Calculated properties

Crystal; Space group; Case; Theory; Result
Ta₂HfSc₆C₆N₃; P-31m, No. 162; -; Meep, on r²SCAN; "extinction ratio of the wire-grid polariser at a wavelength of 248 nm 54.3 dB; wire-grid polarizer transmittance at 248 nm 41 %"
WTe5; Cmcm; (013) surface; r²SCAN+rVV10; surface formation energy 0.18 J m-2
Zn₂Ag₃NaSi₂Se₈; P-4, No. 81; -; r2SCAN; "calculated density 4.94 g/cc; crystal binding energy relative to isolated atoms 3.23 eV per atom"
Mo₃N₂; R-3m, No. 166; -; vdW-DF-cx; calculated energy band gap 0.00 eV